Calculated properties

crystal	symmetry	system	functional	calculated band gap [eV]
AlB2N3	P-4m2	+1% biaxial strain in the (001) plane	HSE06	3.59